Simulation summary

When PbCdInF₇ in Cm is calculated with HSE, the theoretical E_gap is 5.85 eV. We ran optB86b-vdW on In₂SiBr₆ in Fm3̄m and found that its formation enthalpy is -0.67 eV atom⁻¹. We ran r²SCAN on La₂MgNi₂ in P4/mbm and found that its shear modulus G is 21 GPa and its Young's modulus of elasticity is 56 GPa. When BaSiO₃ in Pna2₁ is calculated with HSE, the theoretical E_gap is 6.37 eV. When NaVH₄ in P4mm is calculated with r²SCAN, the maximum atomic magnetic moment μ_max is 1.11 μ_B, the μ0M is 0.00 T and the absolute value of the spin polarization at EF is 16 %. Measurements on CuAlSiSe4 (tetragonal) find a density of 4.23 g/cm³. When CuAlSiSe₄ in P222 is calculated with HSEsol, the theoretical minimum direct band gap is 1.91 eV, the density ρ is 4.64 g/cm3 and the decomposition energy (negative if stable) is 35 meV/atom. We ran r²SCAN on ScNi₅ in P6/mmm and found that its density ρ is 7.50 g/cm3, its decomposition energy (negative if stable) is 9 meV/atom, its cohesive energy per atom is 4.81 eV atom⁻¹ and its DOS(EF) is 0.71 per eV per atom. When Fr₂CdNiF₆ in R3̄m is calculated with r2SCAN+U, the theoretical E_gap is 4.07 eV.